r²SCAN+rVV10 run on clean Ru(0001), reaction BCl3 → BCl2* + Cl* (dissociative adsorption), 1.01 nm² cell finished: transition-state Bader charge of the reacting Ru atom = 0.07 e, transition-state Bader charge of the reacting B atom = 1.09 e, transition-state Bader charge of the reacting Cl atom = -0.49 e